Computed values

* Ga₂SeTe₂ (space group Cm), Sb substitutional on Te, site fraction 1/14: DFT (LDA) (remark: doubtful: it includes the strain energy of another functional's geometry) substitution energy 1.01 eV
* Rb2NaMgF6 (space group I4/mmm): DFT-r2SCAN unit-cell parameter a 5.966 Å, unit cell dimension c 8.431 Å